| Formula | Symmetry | System | Method | Result |
|---|---|---|---|---|
| hexagonal ordered In0.25Sc0.75N | No. 187 | [11-20]–[0001] shear strain: +0.75% | DFT (PBE) | average nearest-neighbor distance 2.162 Å; shortest center-to-vertex distance in the N coordination polyhedron 2.162 Å; maximum first-shell N–neighbour separation r_max 2.406 Å |
| monoclinic Al3N8Ta3 | No. 6 | (001)-plane biaxial strain: +1.5%, cell clamped out of plane | DFT (PBEsol) | average nearest-neighbor distance 1.909 Å; shortest center-to-vertex distance in the N coordination polyhedron 1.851 Å; maximum first-shell N–neighbour separation r_max 2.217 Å |
| tetragonal Co4NiSi10 | No. 87 | (001)-plane biaxial strain: -2.25%, cell clamped out of plane | DFT (PBEsol) | average nearest-neighbor distance 2.264 Å; shortest center-to-vertex distance in the Ni coordination polyhedron 2.288 Å; maximum first-shell Ni–neighbour separation r_max 2.288 Å |
| La3Y3TaNbO14 | P1 | +1.6% biaxial strain in the (001) plane, other dimensions held | DFT (PBEsol) | average nearest-neighbor distance 2.112 Å; shortest center-to-vertex distance in the O coordination polyhedron 1.947 Å; maximum first-shell O–neighbour separation r_max 2.484 Å |
| orthorhombic O6PbSrTi2 | No. 38 | using the BaSrTi2O6 cell parameters | DFT (PBE) | average nearest-neighbor distance 2.031 Å; average nearest-neighbor distance at the 12-coordinate Pb site 2.870 Å |
| tetragonal FeGe2LaMn | No. 119 | +4.5% strain along the [110] axis, no transverse cell relaxation | DFT (PBE) | average nearest-neighbor distance 2.614 Å; shortest center-to-vertex distance in the Ge coordination polyhedron 2.460 Å; maximum first-shell Ge–neighbour separation r_max 2.460 Å |
| hexagonal InO3Sc | No. 194 | using the ScGaO3 cell parameters | DFT (PBE) | average nearest-neighbor distance 2.024 Å; average nearest-neighbor distance at the 5-coordinate In site 1.985 Å |
| orthorhombic Co3Fe4Ni | No. 65 | [100]–[010] shear strain: +1.5% | DFT (PBEsol) | average nearest-neighbor distance 2.410 Å; shortest center-to-vertex distance in the Fe coordination polyhedron 2.405 Å; maximum first-shell Fe–neighbour separation r_max 2.848 Å |
| hexagonal Cd2Ti | No. 194 | using the TiZn2 cell parameters | DFT (PBE) | average nearest-neighbor distance 2.634 Å; mean first-shell distance at the Cd site 2.716 Å |
| orthorhombic ordered CaZr0.5Ti0.5O3 | No. 38 | using the Sr2ZrTiO6 cell parameters | DFT (PBE) | average nearest-neighbor distance 2.033 Å; average nearest-neighbor distance at the 12-coordinate Ca site 2.892 Å |
| β-HNaO4S | - | [100]–[010] shear strain: +1.2% | r2SCAN meta-GGA | average nearest-neighbor distance 1.449 Å; shortest center-to-vertex distance in the H coordination polyhedron 1.003 Å; maximum first-shell H–neighbour separation r_max 1.004 Å |
| orthorhombic O6Pb2SnTi | No. 25 | [100]–[001] shear strain: +1.12% | DFT (PBEsol) | average nearest-neighbor distance 2.027 Å; shortest center-to-vertex distance in the Pb coordination polyhedron 2.446 Å; maximum first-shell Pb–neighbour separation r_max 3.022 Å |
| Sr2RuNbO6 | P4/mmm | -4.5% biaxial strain in the (001) plane, other dimensions held | DFT (PBE) | average nearest-neighbor distance 2.077 Å; shortest center-to-vertex distance in the Ru coordination polyhedron 1.925 Å; maximum first-shell Ru–neighbour separation r_max 2.024 Å |
| monoclinic SSe5TiZr2 | No. 8 | +2% strain along the [010] axis, no transverse cell relaxation | r2SCAN+D3(BJ) | average nearest-neighbor distance 2.582 Å; shortest center-to-vertex distance in the S coordination polyhedron 2.432 Å; maximum first-shell S–neighbour separation r_max 2.557 Å |
| In5AsSb4 | R3m | on the lattice of Ga5AsSb4 | DFT (PBEsol) | average nearest-neighbor distance 2.596 Å; average nearest-neighbor distance at the 4-coordinate In site 2.613 Å |
| WP2 | Cmc21 | +2% uniaxial strain along [010], other dimensions held | DFT (PBE) | average nearest-neighbor distance 2.294 Å; shortest center-to-vertex distance in the P coordination polyhedron 2.184 Å; maximum first-shell P–neighbour separation r_max 2.184 Å |